With HSE06, we obtain for P replacing Si near the interface of a SiO2 overlayer on Si3N4 (a-SiO2 side, 0.9 Å from interface 2, local coordination 1 N + 3 O) (remark: one site in one model; this method missed its lab check) an isotropic P-31 hyperfine coupling of the atom with the most spin (charge state 0) of 3315.3 MHz.
With HSE06, we obtain for P on Si's site with added H near the HfO2/SiO2/Si0.75Ge0.25(001) interface, with Si0.75Ge0.25 strained to Si (7.3 Å into the Si0.75Ge0.25 from interface 1, its upper (001) face against SiO2) (remark: one site in one model; this method missed its lab check) an isotropic P-31 hyperfine coupling of the atom with the most spin (charge state +1) of 355.5 MHz.